DFT results

compound & symmetry & functional & free path beyond which half of the heat is carried at 300 K by the Boltzmann equation in r2SCAN [nm] & share of the heat-carrying phonons' scattering that is by four-phonon collisions at 300 K by the Boltzmann equation in r2SCAN [%] \\
\hline
Mn$_3$GeO$_8$ & No. 47 & r²SCAN & 68.1 & 3.2 \\